| Formula | Case | Theory | Remark | Result |
|---|---|---|---|---|
| Al(N(CH3)2)F adsorbed on Al-terminated γ-TiAl(110) | - | rev-vdW-DF2 | - | shortest bond from adsorbate Al to surface Ti 2.64 Å; shortest bond from adsorbate Al to surface Al 2.75 Å; shortest bond from adsorbate N to surface Al 2.01 Å; Al-N bond length within the adsorbate 1.97 Å; C-N bond length within the adsorbate 1.48 Å; Al-F bond length within the adsorbate 1.69 Å |
| AlCl3 on the Ti-ended clean TiN(111) slab | molecular adsorption, coverage 1.08 nm⁻² | vdW-DF2 | at best metastable, as a reacted form is lower in r2SCAN+rVV10 | shortest bond from adsorbate Al to surface Ti 2.80 Å |
| adsorbed AlBrI on Al-terminated Al3Ti(110) | - | rev-vdW-DF2 | - | shortest bond from adsorbate Al to surface Ti 2.58 Å; shortest bond from adsorbate Al to surface Al 2.89 Å; shortest bond from adsorbate Br to surface Al 2.75 Å; shortest bond from adsorbate I to surface Al 3.00 Å; Al-Br bond length within the adsorbate 2.43 Å; Al-I bond length within the adsorbate 2.64 Å |